According to DFT (LDA), Zr2TiRh3 (P4/mmm, no. 123) has a ΔHf of -0.76 eV per atom.
According to WC, In3Ga2AlAs6 (C222, no. 21) has a ΔHf of -0.27 eV per atom.
At the r²SCAN+D4 level, CuAgGaBO4 (I-4, no. 82) shows a ΔHf of -1.51 eV per atom.
At the DFT-PBEsol level, Cd5PbSe4Te2 (P3m1, no. 156) shows a ΔHf of -0.43 eV per atom.
At the MACE-MPA-0+D3(BJ) (machine-learned potential) level, In2Ga5P7 (R3m) shows a ΔHf of -0.31 eV per atom.
According to r²SCAN+D3(BJ), cubic antiperovskite Li3SeF has a ΔHf of -2.09 eV per atom.
At the optB88-vdW level, Sn3S2Se4 (P3m1, no. 156) shows a ΔHf of -0.34 eV per atom.
At the PET-MAD-S 1.6 (machine-learned potential) level, TiTaWRu3 (P3m1) shows a ΔHf of -0.30 eV per atom.
At the SevenNet-0 (machine-learned potential) level, MgSe2 (C2/m, no. 12) shows a ΔHf of -0.75 eV per atom.
At the DFT-r2SCAN level, NbRh2Cu (P4/mmm, no. 123) shows a ΔHf of -0.42 eV per atom.
According to BLYP, BaPtZn2Sn (I4mm, no. 107) has a ΔHf of -0.59 eV per atom.
At the DFT-r2SCAN level, Cu4TiS4 (I-42m) shows a ΔHf of -0.75 eV per atom.
At the DFT-r2SCAN level, NiV (Pm-3m, no. 221) shows a ΔHf of -0.05 eV per atom.
According to r²SCAN+SOC, Ba4ZnCd3Sn4 (Imm2, no. 44) (remark: doubtful: it includes the strain energy of another functional's geometry) has a ΔHf of -0.66 eV per atom.
According to DFT-PBEsol, Nb3Ni2 (I4/mmm, no. 139) has a ΔHf of -0.11 eV per atom.
According to DFT-PBEsol, CsBrF2 (R-3m, no. 166) has a ΔHf of -1.86 eV per atom.
According to r²SCAN-L, Ta2W7 (P-3m1, no. 164) has a ΔHf of -0.08 eV per atom.
At the DFT-HSE06 level, ZrPtGa5 (P4/mmm) (remark: doubtful: it includes the strain energy of another functional's geometry) shows a ΔHf of -0.56 eV per atom.
At the DFT-r2SCAN level, Ba2Se2S (Cmc21, no. 36) shows a ΔHf of -1.88 eV per atom.
According to DFT-PBEsol, HfZrLiAg (P4mm, no. 99) has a ΔHf of -0.03 eV per atom.
According to DFT (LDA), La2SeO5 (Aem2, no. 39) (remark: doubtful: it includes the strain energy of another functional's geometry) has a ΔHf of -2.88 eV per atom.
At the DFT-HSE06 level, Zr2TaRu6Zn3 (Cmmm, no. 65) shows a ΔHf of -0.45 eV per atom.
In the lab, NaAlO2 (Pna21) shows a formation enthalpy of -1133 kJ/mol, or -2.936 eV/atom (298 K). According to RPA@r²SCAN, NaAlO2 (I-42d, no. 122) has a ΔHf of -2.89 eV per atom.
At the DFT-PBEsol level, Zr4W (I4/m, no. 87) shows a ΔHf of 0.05 eV per atom.
At the PET-OMat-S (machine-learned potential) level, Ag2SnSe2Te (Cmc21, no. 36) shows a ΔHf of -0.21 eV per atom.
According to DFT (LDA), ordered Sn0.75Si0.25 (Pmma, no. 51) has a ΔHf of 0.10 eV per atom.
According to DFT-HSE06, VRu3 (Pmm2, no. 25) (remark: doubtful: it includes the strain energy of another functional's geometry) has a ΔHf of -0.12 eV per atom.
According to mBEEF, MoAu2Cu (P4/mmm, no. 123) has a ΔHf of 0.07 eV per atom.
According to DFT-PBEsol, Sc2S (P-3m1, no. 164) has a ΔHf of -1.33 eV per atom.
At the r²SCAN+rVV10 level, CrSnO2 (P63/mmc, no. 194) shows a ΔHf of -1.82 eV per atom.
At the RPA@r²SCAN level, BaVPO6 (P312, no. 149) shows a ΔHf of -2.51 eV per atom.
Experimentally, SiO2 (alpha, P3121) has a formation enthalpy of -910.94 kJ/mol (298 K). At the DFT (LDA) level, SiO2 (I4/m, no. 87) (remark: doubtful: it includes the strain energy of another functional's geometry) shows a ΔHf of -3.07 eV per atom.